Formula & Symmetry & System & Method & Remark & Result \\
\hline
YGa2 & No. 63 & - & DFT (PBEsol) & - & density 6.138 g/cm³; mean distance to the nearest neighbour 2.874 Å; lattice constant a 4.535 Å; lattice constant b 14.20 Å; lattice constant c 3.837 Å; mean distance from the Y site to its 12 nearest neighbours 3.112 Å \\
Fr3Cs3H2F4 & No. 12 & - & DFT (PBEsol) & - & longitudinal speed of sound in a polycrystal 2.353 km/s; transverse speed of sound in a polycrystal 1.294 km/s; elastic Debye temperature 140.6 K \\
LiCuSc2Se4 & I-42m & - & PET-OMat-S (machine-learned potential) & - & volume 25.6 Å³/atom \\
Pd3Zn & No. 221 & biaxially strained by +1.5% in the (001) plane & r²SCAN-L & - & density of states within about 0.2 eV of the Fermi level 1.057 states/eV per atom; mean Fermi velocity 3.435 10⁵ m/s; energy relative to the unstrained cell 0.717 meV/atom; mean in-plane stress, positive in tension 0.763 GPa \\
CaMg2Te3 & No. 164 & - & DFT (r2SCAN) & - & energy of formation -1.28 eV/atom \\
nickel(II) telluride & No. 166 & -1% uniaxial strain parallel to [1-100] & rVV10 & without LO-TO splitting & top optical phonon 228 cm-1 \\
γ′-TiCo3 & - & biaxially strained by -3.6% in the (111) plane & DFT (PBEsol) & doubtful: the cells may be in different spin or electronic states, so their differences needn't come from the stated change & energy relative to the unstrained cell 32.63 meV/atom; mean in-plane stress, positive in tension -19.09 GPa \\
Nb2Co3Rh3 & No. 69 & - & HSEsol & - & volume 12.7 Å³/atom \\